formula & space group & method & result \\
\hline
AgCuIn$_{2}$S$_{4}$ & I$\bar{4}$ & r2SCAN shifted to the HSE06 gap & computed onset energy in excess of the band gap E$_{g}$ 0.05 eV; direct absorption edge (α = 10 μm⁻¹) 2.53 eV; 589 nm absorption coefficient due to k-conserving transitions 7.5 per μm; η$_{max}$ of an ideal 0.5 μm thick solar cell (direct transitions only) 31.6 % \\
Cs3IrF6 & C2/m & DFT-r2SCAN & energy above the convex hull 8 meV atom⁻¹; cohesive energy E$_{c}$ 3.94 eV per atom; density 5.43 g/cm3; DFT+SOC formation energy -2.512 eV per atom \\
F$_{5}$SrW & C2/c & r2SCAN+U & ratio of bulk to shear moduli (K/G) 3.48; longitudinal sound velocity v$_{L}$ 4.33 km/s; transverse elastic wave velocity v$_{t}$ 1.97 km/s; average sound speed v$_{avg}$ 2.22 km/s; Debye temperature θ$_{D}$ 254 K; minimal lattice thermal conductivity (k$_{min}$) 0.68 W/mK \\
AlC$_{2}$Hf$_{4}$N & P6$_{3}$/mmc & DFT-r2SCAN & orbital-resolved DOS at E$_{F}$ for Hf 5d (eV⁻¹ per Hf atom) 0.57; orbital-resolved DOS at E$_{F}$ for Al 3p (eV⁻¹ per Al atom) 0.17; orbital-resolved DOS at E$_{F}$ for C 2p (eV⁻¹ per C atom) 0.089; orbital-resolved DOS at E$_{F}$ for N 2p (eV⁻¹ per N atom) 0.16 \\
GdPd$_{2}$Si$_{2}$ & I4/mmm & DFT-r2SCAN & Pd quadrupolar coupling magnitude 18.1 MHz; max. NQR freq. (Pd) 5.44 MHz; electric field gradient V$_{zz}$ at Si 0.89 ×10²¹ V/m²; asymmetry parameter η of the Si EFG tensor 0.04 \\
Ga$_{3}$Pt$_{2}$Ti$_{3}$ & P$\bar{6}$2m & DFT-r2SCAN & spectral reflectance R(λ) at 450 nm 49 %; spectral reflectance R(λ) at 550 nm 55 %; spectral reflectance R(λ) at 633 nm 59 %; spectral reflectance R(λ) at 650 nm 59 % \\
Lu$_{2}$Zn$_{17}$ & R$\bar{3}$m & DFT-r2SCAN & electric field gradient V$_{zz}$ at Lu 0.32 ×10²¹ V/m²; asymmetry parameter η of the Lu EFG tensor 0.00; Lu quadrupolar coupling magnitude 26.6 MHz; max. NQR freq. (Lu) 5.70 MHz \\
phenyl cyanide (C$_{7}$H$_{5}$N) & C2/c & r2SCAN+rVV10 & electron mass parallel to the b-axis 2.3 m_e; electron effective mass at 21° from the normal to the ab plane 2.4 m_e; electron m* at 4° relative to [10$\bar{1}$] 5.0 m_e \\
IrNb$_{14}$W & Cmmm & DFT-r2SCAN & L* value 82; redness (a*) 0.00; b* coordinate in CIELAB colour space 3; C* value in CIELAB color space 3 \\
Ca2PbMgTe4 & P2/m & r2SCAN+rVV10 & m$_{e}$* 0.36 m_e \\
thallous thiocyanate (TlSCN) & Pbcm & DFT-r2SCAN & m$_{e}$* 0.47 m_e \\
AtBr$_{2}$Pb & C2/m & r2SCAN+rVV10 & 6s-projected electron count per Pb site in the occupied bands 2.0; band center ε_6s − E$_{VBM}$ of occupied Pb states -7.25 eV; 6p-projected electron count per Pb site in the occupied bands 1.4; 6p-projected electron count per At site in the occupied bands 4.9; band center ε_6p − E$_{VBM}$ of occupied At states -1.88 eV; 4p-projected electron count per Br site in the occupied bands 5.4 \\
C12H12FNO3 & P-1 & r2SCAN+rVV10 & elastic stiffness constant C$_{11}$ 29.8 GPa; elastic stiffness constant C$_{12}$ 5.4 GPa; elastic stiffness constant C$_{13}$ 8.5 GPa; elastic stiffness constant C$_{22}$ 14.8 GPa; elastic stiffness constant C$_{23}$ 13.5 GPa; elastic stiffness constant C$_{33}$ 25.6 GPa \\
IrLiPt$_{2}$ & Cmmm & DFT-r2SCAN & electric field gradient V$_{zz}$ at Li 0.13 ×10²¹ V/m²; asymmetry parameter η of the Li EFG tensor 0.34; Li quadrupolar coupling magnitude 0.121 MHz; max. NQR freq. (Li) 0.062 MHz \\
GeMnSc & P$\bar{6}$2m & DFT-r2SCAN & electric field gradient V$_{zz}$ at Sc -0.66 ×10²¹ V/m²; asymmetry parameter η of the Sc EFG tensor 0.96; Sc quadrupolar coupling magnitude 3.51 MHz; max. NQR freq. (Sc) 0.678 MHz; electric field gradient V$_{zz}$ at Mn 2.42 ×10²¹ V/m²; asymmetry parameter η of the Mn EFG tensor 0.36 \\
La3CuAl3Sn2 & P-62m & DFT-r2SCAN & atomic volume 24.9 Å³ per atom \\